Calculations on magnesium tin aluminum oxide (MgSnAl4O8) [No. 216] with SevenNet-l3i5 (machine-learned potential) yield a lowest optical phonon at the zone centre (negative if imaginary) of 153.6 cm⁻¹.

Calculations on yttrium scandium indium nitride (YSc2InN4) [No. 99] ((001) biaxial strain, ε = -1.5%) with PET-MAD-S 1.6 (machine-learned potential) yield a volume of 12.4 Å³ per atom.

Calculations on yttrium gallium aluminum nitride (YGaAl2N4) [No. 12] (-1% uniaxial strain parallel to [100]) with r²SCAN yield a hole mass (harmonic mean over directions) of 0.472 m_e, an energy relative to the unstrained cell of 1.317 meV/atom and a uniaxial stress, positive in tension of -4.050 GPa.

Calculations on indium phosphide (InP) [No. 187] with PBE yield a density of states within about 0.2 eV of the Fermi level of 0.505 states/eV per atom, a mean Fermi velocity of 8.170 10⁵ m/s and an energy relative to the wurtzite structure of 401.9 meV/atom.

With HSE06, we obtain for silver niobium oxide (Ag3NbO4) [No. 15] a theoretical smallest direct gap of 2.689 eV.

Calculations on W3NbSi8 [P2/m] with r²SCAN yield a density of 8.786 g/cm³, a mean distance to the nearest neighbour of 2.620 Å, a lattice constant a of 4.558 Å, a lattice constant b of 4.560 Å, a lattice constant c of 7.902 Å and a β of the conventional cell of 90.06 °.

Calculations on AuIn intermetallic [No. 156] with SCAN yield a density of states within about 0.2 eV of the Fermi level of 0.360 states/eV per atom and a mean Fermi velocity of 9.316 10⁵ m/s.

With PBE, we obtain for paraelectric NbLiO3 [No. 167] ((0001) biaxial strain, ε = +1%) an energy relative to the unstrained cell of 1.536 meV/atom and a mean in-plane stress, positive in tension of 2.573 GPa.

With PBEsol, we obtain for magnesium zinc oxide (Mg3ZnO4) [No. 12] ((001) biaxial strain, ε = -1.2%) (remark: doubtful) a hole mass (harmonic mean over directions) of 1.206 m_e.

With PBEsol, we obtain for PtNi3Al4 intermetallic [No. 65] (+4.5% shear deformation between [001] and [010]) a density of states within about 0.2 eV of the Fermi level of 0.371 states/eV per atom, an energy relative to the unstrained cell of 8.960 meV/atom and a shear stress of 5.156 GPa.

Calculations on strontium hafnium tin oxide (Sr3Hf2SnO9) [No. 164] ((0001) biaxial strain, ε = +1.6%) with PET-OMAD-S (machine-learned potential) yield an energy relative to the unstrained cell of 6.244 meV/atom and a mean in-plane stress, positive in tension of 4.536 GPa.

With r²SCAN+D3(BJ), we obtain for SnSiO4 [Cmmm] an electron effective mass of 0.30 electron masses.

Calculations on ZrIn intermetallic [No. 221] with PET-OMat-S (machine-learned potential) (remark: without LO-TO splitting) yield a highest zone-center phonon of 164 cm⁻¹.

Calculations on TaZn2 [Cmmm] with PBEsol yield a density of states within about 0.2 eV of the Fermi level of 0.295 states/eV per atom.

Calculations on IrCoAl2 intermetallic [No. 123] (-1% uniaxial strain parallel to [110]) with PBEsol yield a magnetic moment of 0.04 μB per atom.

Calculations on zinc sulfide (ZnS2) [No. 205] with PET-MAD-S 1.6 (machine-learned potential) yield a shear modulus (Hill average) of 39.27 GPa, a Young's modulus (Hill average) of 101.4 GPa, an elastic constant C11 of 118.2 GPa, an elastic constant C12 of 62.07 GPa, an elastic constant C44 of 49.18 GPa and a Poisson's ratio (Hill average) of 0.291.